Calculated properties

Crystal; Case; Functional; Result
corundum (Al₂O₃); complex of H in an interstitial position and a Zn dopant on an Al site, q = +1, S = 1/2, approximately C1 symmetry; PBEsol on HSE06 geometries; "net spin on all the Al atoms -0.01 electrons; net spin on all the H atoms 0.00 electrons; net spin on all the O atoms 0.98 electrons; net spin on all the Zn atoms 0.03 electrons"
zinc blende SiC; I dopant on a C site, q = +1; r²SCAN; displacement of I from the lattice site 0.00 Å